Calculated properties

Crystal  Space group  Case  Method  Remark  Result
Cu1 Si1 Zn2  No. 25  -  PET-OMAD-S (machine-learned potential)  -  lowest optical phonon at the zone centre (negative if imaginary) 47.29 cm⁻¹
B1 Ca2 Cl1 N2  No. 166  -  DFT-PBEsol  -  lowest optical phonon at the zone centre (negative if imaginary) 77.83 cm⁻¹; mean electronic relative permittivity 3.615; mean lattice thermal conductivity at 300 K 7.544 W/(m K); lattice thermal conductivity across the c axis at 300 K 8.748 W/(m K); lattice thermal conductivity along the c axis at 300 K 5.135 W/(m K); mean lattice thermal conductivity at 300 K with a single isotope of each element 7.809 W/(m K)
Bi2 Cu1 O6 Ru1  No. 146  at 4 GPa  PET-OMat-S (machine-learned potential)  not the ground state  lowest optical phonon at the zone centre (negative if imaginary) 62.25 cm⁻¹
Na1 P1 Rb2  No. 194  +1.5% biaxial strain in the (0001) plane, other dimensions held  DFT-r2SCAN  -  lowest optical phonon at the zone centre (negative if imaginary) 50.95 cm⁻¹